Simulation summary

4H-silicon carbide, niobium substituting for silicon, 4H polytype, quasi-cubic (k) Si site, neutral, 1 unpaired electron, averaged over directions by r²SCAN + T-matrix and Boltzmann transport (remark: this method missed its lab check; leaves out scattering by the defect's spin or reorientation; rough, as it's largely extrapolated to long waves; rough, as its electronic state depends on the k-points; the force constants are rough) → phonon heat conductivity for 1 × 10²¹ defects per cubic centimeter at room temperature 54.6 W m-1 K-1
beta-Si3N4 (space group P63/m), Ir on Si's site, charge +1, no free-carrier scattering, 1e20 defects/cm³, averaged over directions by HSE06 (partly with r²SCAN force constants) + T-matrix and Boltzmann transport (remark: the same calculation in r2SCAN missed its lab check on dopants that give free carriers; this method makes the pure crystal's conductivity far too high) → lattice thermal conductivity at room temperature with defect scattering from the mass difference only 67.0 W m-1 K-1
indium nitride, vanadium substituting for indium, charge +2, no free-carrier scattering, 1e20 defects/cm³, averaged over directions by PBEsol (partly with r²SCAN force constants) + T-matrix and Boltzmann transport (remark: the same calculation in r2SCAN missed its lab check on dopants that give free carriers; the defect's scattering is probably a little low; the change in the bonds probably reaches beyond the atoms calculated; from a small supercell, whose images affect the defect strongly; the host's gap nearly or wholly closes in this functional) → κL (300 K, defect IFC perturbation only) 61.1 W m-1 K-1
cubic diamond (carbon), copper interstitial defect, neutral, 1 unpaired electron, 1e20 defects/cm³ by r²SCAN + T-matrix and Boltzmann transport (remark: this method missed its lab check; leaves out scattering by the defect's spin or reorientation; rough, as its electronic state depends on the k-points; rough, as an atom is too loosely held to be harmonic; the force constants are rough) → LTC at room temperature with the defect modelled as massless and altering only the interatomic force constants 470 W m-1 K-1